Relaxed structures from a DFT study of Li on Zn's site at the S core of the 30° Shockley partial in ZnS (F-43m)

They can include metastable forms and reference structures, such as a clean host or a free molecule. Learned potentials proposed many of the starting structures, and made any amorphous part.

The defect in the dipole's cell (LiS288Zn287, charge -1), relaxed in r2SCAN:
576
Lattice="20.4859 -18.6917 0.9476 19.2474 18.6917 -1.1336 0 0 15.2456" pbc="T T T"
Zn 12.667 9.672 -0.46
Zn 25.905 9.77 -0.527
S 12.691 12.035 -0.46
S 25.895 12.075 -0.486
S 21.557 5.833 -0.363
Zn 17.106 6.576 -0.364
Zn 23.734 6.64 -0.422
S 17.101 8.922 -0.398
S 23.715 8.957 -0.441
Zn 19.302 9.707 -0.393
S 19.315 12.044 -0.375
Zn 14.911 12.793 -0.388
Zn 21.522 12.844 -0.403
Zn 21.609 3.505 -0.277
S 21.55 15.174 -0.337
Zn 17.181 15.932 -0.301
S 24.026 -0.403 -0.074
Zn 13.008 0.312 -0.079
Zn 19.591 0.378 -0.094
Zn 26.15 0.441 -0.104
S 22.011 -3.501 0.091
Zn 17.524 -2.746 0.095
Zn 24.196 -2.743 0.115
S 15.403 -3.544 0.195
S 28.751 -3.447 0.221
Zn 15.445 -5.812 0.259
Zn 28.735 -5.836 0.309
Zn 11.044 -2.749 0.342
S 13.266 -6.655 0.356
Zn 30.989 -2.782 0.54
Zn 8.862 -5.829 0.551
S 8.829 -3.538 0.647
S 35.441 -3.549 0.627
Zn 4.521 -2.707 0.743
S 31.178 -0.403 0.808
S 37.769 -0.417 0.758
Zn 35.604 0.38 0.803
S 4.58 -0.374 0.851
Zn 2.424 0.408 0.916
Zn 9.157 0.3 0.993
S 35.745 2.707 0.984
Zn 4.837 3.513 1.096
Zn 31.47 3.603 1.115
S 9.323 2.679 1.233
S 31.447 5.893 1.184
Zn 29.253 0.627 1.317
S 29.255 2.87 1.349
Zn 7.123 6.587 1.257
S 11.558 5.769 1.419
Zn 27.023 6.695 1.356
S 27.015 8.993 1.369
Zn 24.815 12.872 1.43
Zn 11.573 3.373 1.466
S 18.242 5.819 1.549
S 24.856 5.858 1.481
Zn 13.765 6.539 1.493
Zn 20.429 6.604 1.54
S 13.776 8.905 1.454
S 20.414 8.937 1.511
Zn 15.983 9.677 1.505
Zn 22.608 9.738 1.47
S 16.008 12.027 1.518
S 22.61 12.062 1.496
Zn 18.219 12.812 1.534
S 16.116 2.703 1.602
S 22.739 2.718 1.637
Zn 18.294 3.477 1.63
Zn 24.885 3.545 1.557
S 18.26 15.152 1.598
Zn 20.478 15.958 1.577
S 20.734 -0.4 1.828
S 27.326 -0.386 1.831
Zn 16.3 0.356 1.8
Zn 22.89 0.393 1.813
S 14.157 -0.419 1.872
S 23.082 -15.945 2.027
S 18.702 -3.508 2.009
S 25.36 -3.49 2.04
Zn 14.276 -2.75 2.039
Zn 20.869 -2.733 1.987
Zn 18.708 -15.175 2.06
S 18.763 -12.847 2.129
S 25.374 -12.829 2.12
Zn 20.971 -12.052 2.102
S 20.986 -9.718 2.12
Zn 23.19 -8.944 2.128
S 23.186 -6.601 2.091
Zn 18.737 -5.83 2.091
Zn 25.387 -5.847 2.13
Zn 27.564 -2.755 2.088
Zn 14.412 -12.038 2.213
S 27.621 -9.737 2.195
Zn 16.588 -8.941 2.171
S 16.563 -6.636 2.159
S 29.848 -6.612 2.232
S 14.392 -9.737 2.251
Zn 29.836 -8.988 2.284
Zn 12.168 -5.853 2.259
S 12.12 -3.573 2.254
Zn 9.975 -8.923 2.392
S 9.956 -6.628 2.443
Zn 32.074 -5.89 2.389
S 32.111 -3.524 2.449
Zn 34.353 -2.777 2.535
S 5.574 -3.505 2.639
Zn 7.797 -2.693 2.565
S 34.481 -0.429 2.697
Zn 32.353 0.425 2.737
Zn 38.879 0.39 2.672
S 1.314 -0.394 2.813
S 7.831 -0.387 2.763
Zn 5.707 0.405 2.762
Zn 34.698 3.523 2.9
S 5.927 2.748 3.005
S 32.482 2.732 3.004
Zn 8.203 3.432 3.121
Zn 30.352 6.686 3.104
S 8.218 5.809 3.172
Zn 28.118 3.643 3.267
S 28.144 5.926 3.251
Zn 10.445 6.542 3.307
S 10.453 8.92 3.256
Zn 25.906 9.771 3.285
S 25.898 12.076 3.325
S 12.761 2.669 3.411
S 14.909 5.801 3.411
S 21.556 5.832 3.448
Zn 17.106 6.573 3.447
Zn 23.733 6.64 3.389
S 17.1 8.919 3.413
S 23.716 8.957 3.37
Zn 12.667 9.671 3.352
Zn 19.301 9.705 3.418
S 12.69 12.035 3.352
S 19.315 12.042 3.437
Zn 14.91 12.792 3.423
Zn 21.521 12.843 3.409
S 26.01 2.746 3.469
Zn 14.951 3.443 3.486
Zn 21.608 3.504 3.533
S 21.549 15.173 3.475
Zn 17.18 15.932 3.51
S 19.44 2.713 3.551
S 10.926 -0.535 3.696
S 17.442 -0.404 3.732
S 24.027 -0.402 3.737
Zn 19.599 0.38 3.717
Zn 26.15 0.442 3.708
Zn 12.996 0.317 3.767
Zn 21.999 -15.169 3.937
S 22.015 -3.502 3.905
Zn 17.552 -2.734 3.895
Zn 24.2 -2.742 3.928
S 19.779 -15.968 3.959
S 22.062 -12.831 4.004
Zn 17.685 -12.055 4.043
Zn 24.28 -12.059 4.025
S 24.302 -9.71 4.037
Zn 19.881 -8.941 4.029
S 19.867 -6.613 3.999
S 26.525 -6.595 4.047
Zn 22.056 -5.84 3.991
S 15.389 -3.518 3.986
S 28.752 -3.446 4.032
S 15.48 -12.853 4.109
S 17.687 -9.736 4.072
Zn 26.518 -8.959 4.092
Zn 15.444 -5.827 4.054
Zn 28.735 -5.835 4.12
Zn 13.292 -8.944 4.164
S 13.266 -6.648 4.167
Zn 11.042 -2.732 4.185
S 11.082 -9.71 4.285
Zn 8.864 -5.831 4.364
S 35.44 -3.55 4.438
Zn 30.99 -2.781 4.352
S 8.838 -3.538 4.452
Zn 4.518 -2.707 4.556
S 31.178 -0.403 4.62
S 37.769 -0.417 4.57
Zn 35.604 0.38 4.614
S 4.578 -0.374 4.663
Zn 2.422 0.409 4.728
Zn 9.148 0.301 4.8
S 35.745 2.706 4.795
Zn 4.835 3.514 4.91
Zn 31.47 3.606 4.926
S 9.325 2.677 5.041
S 31.448 5.896 4.995
Zn 29.254 0.629 5.128
Zn 7.121 6.588 5.07
S 29.256 2.873 5.16
S 11.559 5.762 5.227
Zn 27.023 6.695 5.168
S 27.015 8.994 5.18
Zn 24.817 12.872 5.242
Zn 11.577 3.365 5.277
S 24.856 5.859 5.292
Zn 13.765 6.537 5.305
S 13.775 8.903 5.265
S 20.414 8.937 5.323
Zn 15.983 9.675 5.316
Zn 22.609 9.739 5.282
S 16.007 12.025 5.329
S 22.612 12.062 5.307
Zn 18.219 12.812 5.346
S 16.118 2.705 5.417
S 22.738 2.718 5.448
Zn 18.297 3.479 5.444
Zn 24.884 3.546 5.369
S 18.242 5.82 5.361
Zn 20.43 6.605 5.352
S 18.259 15.151 5.41
Zn 20.476 15.958 5.389
S 20.733 -0.4 5.64
S 27.327 -0.385 5.642
Zn 16.309 0.364 5.625
Zn 22.89 0.393 5.625
S 14.162 -0.41 5.689
S 23.081 -15.945 5.84
S 18.692 -3.507 5.813
Zn 20.866 -2.733 5.795
Zn 18.709 -15.178 5.872
S 18.765 -12.85 5.941
S 25.372 -12.829 5.932
Zn 20.973 -12.054 5.914
S 20.989 -9.72 5.933
Zn 23.192 -8.945 5.94
S 23.189 -6.602 5.903
Zn 18.741 -5.832 5.901
Zn 25.39 -5.847 5.942
S 25.364 -3.49 5.851
Zn 27.567 -2.754 5.9
Zn 14.261 -2.731 5.878
Zn 14.413 -12.034 6.024
S 27.62 -9.736 6.007
Zn 16.587 -8.933 5.979
S 16.559 -6.62 5.961
S 29.848 -6.611 6.044
S 14.393 -9.732 6.062
Zn 29.835 -8.986 6.096
Zn 12.166 -5.858 6.082
S 12.12 -3.575 6.068
Zn 9.976 -8.923 6.205
Zn 32.073 -5.89 6.2
S 9.957 -6.628 6.256
S 32.111 -3.524 6.26
Zn 34.353 -2.777 6.346
S 5.578 -3.505 6.448
Zn 7.8 -2.691 6.378
S 34.481 -0.428 6.509
Zn 32.353 0.426 6.548
Zn 38.878 0.39 6.484
S 1.312 -0.394 6.625
S 7.832 -0.388 6.575
Zn 5.708 0.404 6.574
Zn 34.698 3.524 6.71
S 5.928 2.747 6.816
S 32.482 2.733 6.814
Zn 8.205 3.429 6.933
Zn 30.353 6.688 6.917
S 8.218 5.808 6.983
Zn 28.119 3.645 7.078
S 28.145 5.928 7.062
Zn 10.445 6.542 7.114
S 10.453 8.92 7.066
Zn 25.907 9.772 7.098
S 25.9 12.077 7.136
S 12.762 2.669 7.223
S 14.909 5.802 7.222
Zn 23.734 6.641 7.201
S 17.101 8.919 7.225
S 23.717 8.958 7.182
Zn 12.667 9.672 7.162
Zn 19.301 9.706 7.229
S 12.69 12.035 7.162
S 19.315 12.042 7.248
Zn 14.91 12.792 7.234
Zn 21.521 12.843 7.22
S 26.01 2.747 7.279
Zn 14.951 3.444 7.304
Zn 21.609 3.505 7.346
S 21.557 5.834 7.26
Zn 17.106 6.573 7.26
S 21.549 15.173 7.285
Zn 17.18 15.932 7.322
S 19.442 2.714 7.364
S 10.927 -0.536 7.493
S 17.444 -0.401 7.549
S 24.028 -0.402 7.548
Zn 19.602 0.382 7.533
Zn 26.151 0.442 7.518
Zn 12.996 0.318 7.602
Zn 21.998 -15.169 7.749
S 22.016 -3.502 7.711
Zn 17.555 -2.731 7.714
Zn 24.201 -2.741 7.737
S 19.779 -15.968 7.772
S 22.062 -12.831 7.818
Zn 24.28 -12.058 7.838
Zn 19.881 -8.94 7.839
S 19.866 -6.612 7.808
Zn 22.056 -5.839 7.802
S 15.391 -3.514 7.779
S 28.752 -3.446 7.844
S 15.48 -12.852 7.919
Zn 17.685 -12.054 7.852
S 17.686 -9.734 7.877
S 24.302 -9.71 7.85
Zn 26.518 -8.959 7.905
S 26.526 -6.595 7.86
Zn 15.445 -5.823 7.874
Zn 28.735 -5.835 7.933
Zn 13.293 -8.941 7.98
S 13.267 -6.645 7.983
Zn 11.045 -2.725 8.02
S 11.083 -9.708 8.098
Zn 8.865 -5.829 8.183
S 35.44 -3.55 8.25
Zn 30.99 -2.781 8.163
S 8.839 -3.537 8.263
Zn 4.519 -2.706 8.366
S 31.178 -0.403 8.431
S 37.768 -0.417 8.382
Zn 35.604 0.38 8.426
S 4.577 -0.374 8.473
Zn 2.421 0.409 8.539
Zn 9.162 0.298 8.622
S 35.745 2.707 8.606
Zn 4.837 3.513 8.721
Zn 31.47 3.605 8.737
S 31.448 5.895 8.806
Zn 29.253 0.628 8.939
S 9.328 2.677 8.852
Zn 7.123 6.586 8.882
S 29.255 2.871 8.971
S 11.559 5.77 9.035
Zn 27.024 6.697 8.98
S 27.016 8.995 8.992
Zn 11.577 3.375 9.089
S 24.857 5.86 9.103
Zn 13.766 6.541 9.117
S 13.776 8.906 9.075
S 20.414 8.938 9.134
Zn 15.984 9.677 9.127
Zn 22.609 9.739 9.093
S 16.008 12.027 9.14
S 22.611 12.062 9.118
Zn 24.817 12.873 9.054
S 16.118 2.706 9.229
Zn 24.886 3.547 9.18
S 18.243 5.821 9.172
Zn 20.43 6.606 9.164
Zn 18.219 12.813 9.157
S 18.26 15.152 9.221
Zn 20.478 15.958 9.2
S 22.741 2.72 9.259
Zn 18.296 3.48 9.258
Zn 16.303 0.362 9.448
Zn 22.893 0.395 9.437
S 14.16 -0.412 9.503
S 20.738 -0.397 9.452
S 27.326 -0.385 9.453
S 18.706 -3.505 9.616
Zn 20.873 -2.73 9.604
S 23.082 -15.945 9.651
Zn 18.708 -15.175 9.683
S 25.374 -12.829 9.744
Zn 20.971 -12.052 9.726
S 20.987 -9.718 9.745
S 23.186 -6.6 9.716
Zn 18.737 -5.828 9.711
S 25.36 -3.489 9.663
Zn 27.564 -2.755 9.712
Zn 14.286 -2.739 9.72
S 18.764 -12.847 9.752
Zn 14.413 -12.034 9.836
S 27.621 -9.738 9.819
Zn 16.587 -8.934 9.788
Zn 23.19 -8.944 9.752
S 16.561 -6.628 9.766
Zn 25.387 -5.846 9.754
S 14.393 -9.733 9.874
Zn 29.836 -8.988 9.907
S 29.848 -6.612 9.855
Zn 12.17 -5.848 9.907
S 12.128 -3.569 9.884
Zn 9.977 -8.919 10.02
Zn 32.074 -5.89 10.011
S 9.958 -6.625 10.07
S 32.111 -3.524 10.071
Zn 34.353 -2.777 10.158
Zn 7.8 -2.691 10.191
S 5.576 -3.505 10.257
S 34.481 -0.428 10.32
Zn 38.878 0.39 10.296
S 1.313 -0.394 10.436
S 7.831 -0.387 10.385
Zn 5.709 0.404 10.383
Zn 32.353 0.426 10.359
Zn 34.697 3.524 10.522
S 5.93 2.747 10.627
S 32.482 2.733 10.626
Zn 8.208 3.425 10.746
Zn 30.352 6.686 10.727
S 8.22 5.806 10.794
Zn 28.118 3.643 10.889
S 28.145 5.925 10.873
Zn 10.447 6.541 10.928
S 10.453 8.92 10.878
Zn 25.907 9.773 10.909
S 25.898 12.077 10.947
S 12.758 2.685 11.027
S 14.91 5.808 11.033
Zn 23.735 6.642 11.011
S 17.102 8.923 11.036
S 23.716 8.959 10.993
Zn 12.667 9.672 10.974
Zn 19.302 9.708 11.041
S 12.691 12.035 10.974
Zn 14.91 12.793 11.046
Zn 21.522 12.844 11.031
S 26.01 2.746 11.091
Zn 14.95 3.448 11.117
S 21.558 5.836 11.071
Zn 17.107 6.577 11.071
S 19.316 12.044 11.059
S 21.55 15.174 11.096
Zn 17.181 15.932 11.133
S 19.446 2.718 11.175
Zn 21.612 3.507 11.156
S 10.928 -0.539 11.293
Zn 19.599 0.384 11.344
Zn 26.151 0.441 11.33
S 17.449 -0.398 11.36
S 24.027 -0.402 11.36
Zn 12.997 0.335 11.432
S 22.011 -3.5 11.527
Zn 17.538 -2.74 11.51
Zn 24.196 -2.742 11.55
S 19.779 -15.967 11.582
Zn 21.998 -15.168 11.56
S 22.061 -12.83 11.628
Zn 24.28 -12.058 11.648
S 19.861 -6.608 11.621
Zn 22.05 -5.837 11.614
S 15.413 -3.518 11.576
S 15.479 -12.853 11.73
Zn 17.683 -12.05 11.665
S 17.683 -9.731 11.691
S 24.302 -9.71 11.661
Zn 26.518 -8.959 11.716
Zn 19.877 -8.936 11.651
S 26.525 -6.595 11.671
Zn 15.442 -5.791 11.674
Zn 28.735 -5.836 11.744
S 28.751 -3.446 11.655
Zn 13.292 -8.935 11.79
S 13.269 -6.646 11.798
S 11.083 -9.712 11.909
Zn 11.07 -2.725 11.869
Zn 8.866 -5.822 11.998
Zn 30.989 -2.782 11.975
S 8.836 -3.533 12.07
S 35.441 -3.549 12.061
Zn 4.521 -2.707 12.177
S 31.178 -0.403 12.242
S 37.768 -0.417 12.193
Zn 35.604 0.38 12.237
S 4.579 -0.374 12.285
Zn 9.176 0.292 12.435
Zn 2.423 0.409 12.35
S 35.745 2.707 12.418
Zn 4.838 3.513 12.532
Zn 31.47 3.604 12.548
S 31.448 5.893 12.618
S 9.331 2.675 12.666
Zn 7.124 6.587 12.692
Zn 29.253 0.627 12.751
S 29.255 2.871 12.783
S 11.56 5.77 12.849
Zn 27.021 6.691 12.79
S 27.01 8.987 12.804
Zn 11.582 3.371 12.903
S 24.854 5.856 12.915
Zn 13.766 6.541 12.928
S 13.776 8.906 12.887
S 20.416 8.942 12.945
Zn 15.984 9.677 12.939
Zn 22.611 9.741 12.904
S 22.612 12.064 12.93
Zn 24.818 12.873 12.864
S 16.13 2.728 13.037
Zn 24.884 3.544 12.992
S 18.248 5.831 12.983
Zn 20.435 6.611 12.975
S 16.008 12.027 12.952
Zn 18.22 12.813 12.968
S 18.261 15.152 13.032
Zn 20.478 15.958 13.011
S 22.739 2.718 13.071
Zn 18.304 3.492 13.066
Zn 16.274 0.372 13.242
Zn 22.889 0.393 13.249
S 14.152 -0.369 13.288
S 20.735 -0.399 13.263
S 27.326 -0.386 13.265
S 18.688 -3.502 13.437
Zn 20.856 -2.733 13.419
S 23.082 -15.945 13.462
Zn 18.708 -15.175 13.494
Zn 20.971 -12.051 13.537
S 23.185 -6.6 13.526
Zn 18.726 -5.823 13.524
S 25.36 -3.49 13.474
Zn 27.564 -2.755 13.523
Li 14.28 -2.722 13.508
S 18.763 -12.847 13.563
S 25.374 -12.829 13.555
Zn 14.413 -12.035 13.647
S 20.986 -9.717 13.555
S 27.622 -9.737 13.63
Zn 16.583 -8.924 13.6
Zn 23.189 -8.943 13.562
S 16.551 -6.619 13.582
Zn 25.386 -5.847 13.564
S 14.392 -9.735 13.684
Zn 29.837 -8.988 13.718
S 29.849 -6.612 13.667
Zn 12.151 -5.829 13.71
S 12.114 -3.583 13.712
Zn 9.971 -8.93 13.829
Zn 32.074 -5.891 13.823
S 9.946 -6.643 13.881
S 32.111 -3.524 13.883
Zn 34.353 -2.777 13.969
Zn 7.804 -2.696 13.998
S 5.577 -3.505 14.07
S 34.481 -0.428 14.132
Zn 38.879 0.39 14.107
S 1.314 -0.394 14.248
S 7.834 -0.39 14.195
Zn 5.712 0.403 14.194
Zn 32.353 0.425 14.171
Zn 34.697 3.523 14.333
S 5.93 2.746 14.438
S 32.482 2.732 14.437
Zn 30.351 6.683 14.539
Zn 8.207 3.428 14.554
S 8.22 5.807 14.606
Zn 28.118 3.641 14.701
S 28.143 5.924 14.685
Zn 10.447 6.541 14.739
S 10.453 8.92 14.69
S 14.91 5.807 14.846
S 12.755 2.685 14.85
S 26.009 2.745 14.903
Zn 14.947 3.445 14.916
S 19.443 2.714 14.986
S 10.928 -0.532 15.137
S 17.441 -0.406 15.162
S 19.779 -15.967 15.393
Zn 21.998 -15.168 15.371
S 22.061 -12.83 15.439
S 19.86 -6.61 15.431
Zn 22.05 -5.838 15.424
S 15.479 -12.853 15.542
Zn 17.683 -12.051 15.475
Zn 24.28 -12.058 15.459
S 17.682 -9.731 15.501
S 24.302 -9.71 15.471
Zn 26.518 -8.959 15.526
Zn 19.877 -8.937 15.462
S 26.525 -6.595 15.481
Zn 13.29 -8.942 15.599
S 11.081 -9.715 15.72
